First-principles data

According to PET-MAD-S 1.6 (machine-learned potential), TiMo3Si2 (space group Fmm2) has a S-wave velocity of the polycrystalline material of 3.950 km/s and a Debye temperature from elastic constants of 534.5 K. According to PBEsol, K₂Al₂Po₃Te (space group Fmm2) has a S-wave velocity of the polycrystalline material of 1.486 km/s and a Debye temperature from elastic constants of 153.2 K. According to PBEsol, Na₂AcBiSe₄ (space group P2/m) has a S-wave velocity of the polycrystalline material of 1.837 km/s and a Debye temperature from elastic constants of 200.1 K. At the HISS level, ordered CuAlSe₀.₅S₁.₅ (space group C2) shows a S-wave velocity of the polycrystalline material of 3.086 km/s and a Debye temperature from elastic constants of 382.9 K. According to PBEsol, ordered K₀.₂₅Rb₀.₇₅SrBi (space group I4mm) has a S-wave velocity of the polycrystalline material of 1.174 km/s and a Debye temperature from elastic constants of 109.3 K. At the PET-OMat-S (machine-learned potential) level, Sc6CoNi3Zn2 (space group I4mm) shows a S-wave velocity of the polycrystalline material of 2.752 km/s and a Debye temperature from elastic constants of 358.7 K. According to rVV10+U, ordered CuAlS₀.₅Se₁.₅ (space group C2) has a S-wave velocity of the polycrystalline material of 2.591 km/s and a Debye temperature from elastic constants of 308.4 K. At the SevenNet-l3i5 (machine-learned potential) level, Fe6AlGaGe4 (space group Immm) shows a S-wave velocity of the polycrystalline material of 2.918 km/s and a Debye temperature from elastic constants of 397.2 K. At the BEEF-vdW level, ZrWCoSi₂ (space group I4̄m2) shows a S-wave velocity of the polycrystalline material of 2.568 km/s and a Debye temperature from elastic constants of 346.3 K. According to PBEsol, ordered K₀.₂₅Rb₀.₇₅ClF (space group Amm2) has a S-wave velocity of the polycrystalline material of 1.722 km/s and a Debye temperature from elastic constants of 200.0 K. According to MACE-MPA-0 (machine-learned potential), Hg3Ga3Sb2AsTe3 (space group Cm) has a S-wave velocity of the polycrystalline material of 1.645 km/s and a Debye temperature from elastic constants of 172.2 K. According to PET-OMat-S (machine-learned potential), ordered Ba₀.₅Sr₀.₅MgSe₀.₅S₁.₅ (space group Pmm2) has a S-wave velocity of the polycrystalline material of 2.585 km/s and a Debye temperature from elastic constants of 290.8 K. At the PET-OMat-S (machine-learned potential) level, Co4HfZrGe4 (space group Cmmm) shows a S-wave velocity of the polycrystalline material of 2.742 km/s and a Debye temperature from elastic constants of 373.5 K. According to PET-OMat-S (machine-learned potential), LaNdRh₄Pt₆ (space group Immm) has a S-wave velocity of the polycrystalline material of 2.384 km/s and a Debye temperature from elastic constants of 300.9 K. According to MACE-MPA-0 (machine-learned potential), NbAgCo₂Ni₂ (space group Imm2) has a S-wave velocity of the polycrystalline material of 3.084 km/s and a Debye temperature from elastic constants of 438.1 K. According to SevenNet-0 (machine-learned potential), MgZnSn2P3Sb (space group P1) has a S-wave velocity of the polycrystalline material of 2.031 km/s and a Debye temperature from elastic constants of 228.4 K.